Computed values

When the reaction Ru(PhEt)(Et-chd) → Ru(PhEt)* + Et-chd* (Ru(PhEt)(Et-chd) = (1-ethyl-1,4-cyclohexadiene)(ethylbenzene)ruthenium) at a full inhibitor layer of aniline (bound by aniline → C6H6N* + ½ H2; 5.4 per nm²), less one molecule per cell, on bare Cu(111) (1.48 nm² cell) is calculated with r2SCAN+rVV10 (remark: not checked against measurements; a surface atom is drawn up, over an unknown barrier; from a constrained structure, not a true saddle; the inhibitors move aside, over an unknown barrier), the transition-state energy (relative to the separated reactants) is 2.74 eV, the activation barrier (from the adsorbed state) is 3.45 eV and the shift of the transition-state energy by the inhibitor (inhibited less uninhibited surface, each at its best site) is 3.01 eV.

When the reaction LaCp3 → C15H14La* + H* (by C-H scission; LaCp3 = tris(cyclopentadienyl)lanthanum) at a full inhibitor layer of aniline (bound by aniline → C6H6N* + ½ H2; 2.7 per nm²), less one molecule per cell, on bare W(110) surface (lateral cell area: 1.48 nm²) is calculated with r2SCAN+rVV10 (remark: not checked against measurements), the transition-state energy (relative to the separated reactants) is -1.45 eV, the activation barrier (from the adsorbed state) is 0.50 eV, the shift of the transition-state energy by the inhibitor (inhibited less uninhibited surface, each at its best site) is 2.04 eV and the reaction energy (from the separated reactants to the adsorbed products) is -2.47 eV.

When the reaction MoCl5 → MoCl4* + Cl* at a full inhibitor layer of aniline (bound by aniline + OH* → C6H6N* + H2O; 3.3 per nm²) on hydroxylated hexagonal La2O3(0001) (10.0 OH/nm²) (lateral cell area: 1.20 nm²) is calculated with optB88-vdW//r2SCAN+rVV10 (remark: not checked against measurements; a higher saddle may lie on the way; an unconfirmed saddle; other bonds change too; the inhibitors move aside, over an unknown barrier; the slab has a lower form; the surface has many forms, and lower ones may exist), the transition-state energy (relative to the separated reactants) is -0.28 eV and the shift of the transition-state energy by the inhibitor (inhibited less uninhibited surface, each at its best site) is 3.61 eV.

We ran optB88-vdW//r2SCAN+rVV10 on the reaction O-H* + Hf(NMe2)4 → O-Hf(NMe2)3* + HNMe2 (Hf(NMe2)4 = tetrakis(dimethylamido)hafnium) at a full inhibitor layer of 3-hexyne (bound by hexyne + H* → C6H11*; 3.1 per nm²), less one molecule per cell, on TiN(111) capped by 1 ML O in the next-layer N positions, with one in three O bearing H (lateral cell area: 1.62 nm²) (remark: not checked against measurements; from a constrained structure, not a true saddle) and found that its transition-state energy (relative to the separated reactants) is 0.78 eV and its activation barrier (from the adsorbed state) is 1.61 eV.

We ran optB88-vdW//r2SCAN+rVV10 on the reaction Mo(PhEt)2 → Mo(PhEt)* + PhEt (Mo(PhEt)2 = bis(ethylbenzene)molybdenum) on amorphous WO3 with 4.1 OH per nm² (a model of tungsten's native oxide) (1.46 nm² cell) (remark: r2SCAN+rVV10 missed its lab check on barriers; a lower path may exist; from a constrained structure, not a true saddle; its electronic state is in doubt; one patch of a glass that a learned potential made) and found that its transition-state energy (relative to the separated reactants) is -1.02 eV.

When the reaction [C2H6N]* + Ru(tmm)(CO)3 → [C2H6N]Ru(tmm)(CO)2* + CO (Ru(tmm)(CO)3 = tricarbonyl(trimethylenemethane)ruthenium) at a full inhibitor layer of (dimethylamino)trimethylsilane (bound by SiMe3(NMe2) → SiC3H9* + C2H6N*; 0.8 per nm²) on bare amorphous HfO2 substrate (lateral cell area: 1.19 nm²) is calculated with optB88-vdW//r2SCAN+rVV10 (remark: not checked against measurements; an unconfirmed saddle; one patch of a glass that a learned potential made), the transition-state energy (relative to the separated reactants) is 1.12 eV and the activation barrier (from the adsorbed state) is 2.31 eV.

We ran optB88-vdW//r2SCAN+rVV10 on the reaction MoCl5 → MoCl4* + Cl* at a full inhibitor layer of butanethiol (bound by BuSH → C4H9S* + ½ H2; 6.5 per nm²) on clean NiAl(110) (lateral cell area: 0.92 nm²) (remark: not checked against measurements; a higher saddle may lie on the way; a surface atom is drawn up, over an unknown barrier; an unconfirmed saddle; the inhibitors move aside, over an unknown barrier) and found that its transition-state energy (relative to the separated reactants) is 0.34 eV.

We ran HSE06-D3(BJ)//r2SCAN+rVV10 on the reaction O-[C3H9Si]* + AlH3(NMe3) → O-AlH2(NMe3)* + [C3H9Si]H (AlH3(NMe3) = trihydrido(trimethylamine)aluminium) at a full inhibitor layer of (dimethylamino)trimethylsilane (bound by SiMe3(NMe2) + H* → SiC3H9* + C2H7N; 0.7 per nm²) on SiOCH model surface of methylated a-SiO2 (2.8 Si-CH3/nm², 1.4 OH/nm²) (lateral cell area: 1.45 nm²) (remark: not checked against measurements; an unconfirmed saddle; one patch of a glass that a learned potential made; the slab may have a lower form) and found that its transition-state energy (relative to the separated reactants) is 0.23 eV and its activation barrier (from the adsorbed state) is 0.82 eV.